When the band of the bend of OH bonded to Si (mixed with the Si-O stretch of OH bonded to Si; motion of the slab's own bonds; the 3rd highest in wavenumber of 3 such; 2 modes per cell) at the reacting site before the step O-H* + SiH3(NiPr2) → O-SiH3* + HNiPr2 on amorphous SiO₂ surface with 4.1 OH groups per nm² (1.5 nm² cell) is calculated with DFT-PBEsol (remark: not checked against measurements; one small patch, and a learned potential made the glass), the absolute IR intensity A per cell (E-field perpendicular to the surface) is 85 km/mol.